First-principles data

Within LDA, Nb₂VAu₂ intermetallic (No. 139) is found to have a DOS within ~0.2 eV of EF of 0.739 states/eV per atom.

Within PBEsol, rock-salt hafnium(IV) carbide (No. 225) (uniaxial [110] strain of +1.5%) is found to have a DOS within ~0.2 eV of EF of 0.145 states/eV per atom, a Drude plasma energy ħω_p averaged over directions of 3.550 eV, a (ρλ)_avg over directions of 26.69 10⁻¹⁶ Ω m², an energy difference ΔE with respect to the unstrained lattice of 3.632 meV atom⁻¹ and a σ (uniaxial, tension positive) of 6.427 GPa.

Within r2SCAN+SOC, NbGa intermetallic (No. 63) is found to have a DOS within ~0.2 eV of EF of 0.249 states/eV per atom and an average electron speed at the Fermi level of 4.260 10⁵ m/s.

Within PBEsol, Sr₂N₂Cl (No. 15) is found to have a DOS within ~0.2 eV of EF of 0.420 states/eV per atom, a Voigt–Reuss–Hill shear modulus of 25.11 GPa, an E_Hill of 64.21 GPa, a polycrystalline Poisson's ratio ν (Hill average) of 0.279, an isotropic aggregate VP of 4.456 km/s and a transverse sound velocity vt of the polycrystalline aggregate of 2.469 km/s.